Ca3AgZn2 (P4/mmm) was studied in r2SCAN, where its Re(ε) at 633 nm equals -4.6 and its ε″(633 nm) equals 4.5.